r²SCAN predicts that Ag4SbS5 [I4/m, No. 87] has a D(EF) with spin-orbit interaction of 0.46 per eV per atom.